DFT results

Compound & Space group & Case & Functional & Calculated energy band gap [eV] & expt. \\
\hline
GaW2C & R-3m & lattice parameters set to Nb2GaC values & HSE06 hybrid DFT & 0.00 & - \\
ZrLa2O2 & I4/mmm & - & HISS+SOC & 0.00 & - \\
Ni2PtRh2Cu3 & Cm & - & HSEsol & 0.00 & - \\
Ge7C & P-43m & +1.6% equibiaxial strain in (111) & TPSS & 0.00 & - \\
InWO4 & Cmmm & - & HSE06 hybrid DFT & 0.00 & - \\
Zr3SSe3Te2 & P3m1 & +1.2% biaxial strain in the (0001) plane & vdW-DF-cx & 0.00 & - \\
PdNiSn4 & P4/mmm & - & HSE06 hybrid DFT & 0.00 & - \\
In11Ta5 & P4mm & - & mBEEF & 0.00 & - \\
Pt3Ti2S4Se6 & P3m1 & at 8 gigapascals & DFT-LDA & 0.00 & - \\
CeAs5 & P2_1/m & lattice parameters set to CeP5 values & DFT (PBEsol) & 0.00 & - \\
Cd5OSe4 & I-4m2 & - & HSE06 hybrid DFT & 1.25 & - \\
CoPt3GeSi3 & Pm & -0.8% biaxial strain in the (010) plane & WC & 0.00 & - \\
Hf2TeSe6 & P-31m & - & HSE12 & 2.19 & - \\
Sn2GeS6 & R-3 & at 4 GPa & HSE06 hybrid DFT & 1.76 & - \\
FeCuBr2I2 & P1 & +1% equibiaxial strain in (001) & HSE06 hybrid DFT & 2.03 & - \\
Ti3ZrSe12 & Cm & -0.5% axial strain in the [100] direction & GFN1-xTB (tight binding) & 0.00 & - \\
Sn2InPd3 & P6_3/mmc & - & r2SCAN-L & 0.00 & - \\
Ti4S4Se3Te & P3m1 & lattice parameters set to Hf4S4Se3Te values & r2SCAN+D3(BJ) & 0.00 & - \\
Ru2Ge & P-62m & - & HSE06 hybrid DFT & 0.00 & - \\
Pb2AlNbO6 & Fm-3m & +2.4% uniaxial strain along [110], other dimensions held & HSE06 hybrid DFT & 3.58 & - \\
C12F8AuN5O3 & C2 & - & HSE06+D3(BJ) & 2.86 & - \\
Hf3TiC2S2 & P-3m1 & +1.2% biaxial strain in the (0001) plane & r2SCAN meta-GGA & 0.00 & - \\
Ni6SiGe & P4/mmm & P4/mmm configuration, 67% heteroatomic pairs & mBEEF & 0.00 & - \\
Pb4P5N3 & R3 & - & OFR2 & 0.00 & - \\
ilmenite TiNiO3 & R-3 & +1% axial strain in the [0001] direction & r2SCAN meta-GGA & 2.13 & - \\
Si5H10N2Te2 & C2/c & at 6 gigapascals & SG4 & 1.73 & - \\
CrCo3S4 & P-43m & +2% biaxial strain in the (001) plane & BLYP & 0.00 & - \\
orthorhombic PbCsBr3 & Pnma & - & HSE06 hybrid DFT & 3.75 & - \\
C14H18Ag2Cl4N2 & C2/m & +1.5% equibiaxial strain in (001) & HSE06+D3 & 1.61 & - \\
Bi2FeNb6 & P-62m & under biaxial strain of -4.5% in the (11-20) plane, other dimensions fixed & r2SCAN meta-GGA & 0.00 & - \\
andalusite (Al2SiO5) & - & - & DD-PBE0 & 8.70 & band gap 9.2 eV (andalusite, 300 K, normal-incidence specular reflectance) \\
Fe2SrO4 & Imma & - & HSE06 hybrid DFT & 2.57 & - \\